DFT results

We ran r2SCAN+rVV10 on a-Sb–Se (19 at.% Sb and 81 at.% Se) and found that its mean coordination is 2.204 and its formation energy is -0.037 eV/atom.